DFT results

According to r2SCAN meta-GGA, Nb6PdPt [#200] has a ΔEf of -0.31 eV per atom.
According to r2SCAN meta-GGA, Nb6Mn5Fe [#71] has a ΔEf of 0.04 eV per atom.
According to r2SCAN+rVV10, C13H17ClN2O3S [#2] has a ΔEf of -0.24 eV per atom.
At the r2SCAN meta-GGA level, Cs2U3PuO12 [#166] shows a ΔEf of -3.16 eV per atom.
According to r2SCAN meta-GGA, Au8In2Al [#12] has a ΔEf of -0.17 eV per atom.
According to r2SCAN meta-GGA, Mo6PtGe [#200] has a ΔEf of -0.15 eV per atom.
At the r2SCAN+rVV10 level, CdGaCl4 [P-1] shows a ΔEf of -1.29 eV per atom.
At the r2SCAN+U+rVV10 level, MnAl2I8 [#12] shows a ΔEf of -0.77 eV per atom.
According to r2SCAN meta-GGA, TiNbPd14 [#123] has a ΔEf of -0.32 eV per atom.
At the r2SCAN meta-GGA level, PbCrPuO6 [#163] shows a ΔEf of -2.15 eV per atom.
According to r2SCAN meta-GGA, Nb12NiAl3 [#47] has a ΔEf of -0.19 eV per atom.
At the r2SCAN meta-GGA level, GaAl2 [Pnma] shows a ΔEf of 0.07 eV per atom.